| Compound | Case | Method | Remark | Transition level above valence band of β-Ga2O3 (+1/0) [eV] |
|---|---|---|---|---|
| oxygen vacancy (V_O) in the vicinity of the β-Ga₂O₃(-201)/amorphous Al₂O₃ interface | z = 1.9 Å into a-Al₂O₃ (z = 0 at interface 2), bonding neighbors: 3 Al | TASK | one site in one model; a metastable level in HSE06; the same calculation in HSE06 missed its lab check | 3.63 |